the gas-phase abstraction Ti(CH3)Cl3 + CH3 → Ti(CH2)Cl3 + CH4 by ωB97M-V//ωB97X-D3(BJ) (remark: this method missed its lab check on activation energies) → doublet TS enthalpy relative to isolated reactants (T = 298 K) 35.9 kJ/mol
gas-phase reaction MoH2Cp2 + Si(NH2)4 → MoH2(NH2)Cp + Si(NH2)3(cyclo[CHCHCHCHCH]), second reactant: a molecular model of an amino group; surface modeled: silicon nitride by PBE0-D3(BJ)//ωB97X-D3(BJ) (remark: not checked against measurements; the saddle lies below the separated products; another of the model's groups binds in the highest saddle, which may lie too low; a lower saddle may exist) → enthalpy of the singlet transition state relative to the separated reactants at 298 K 234.7 kJ/mol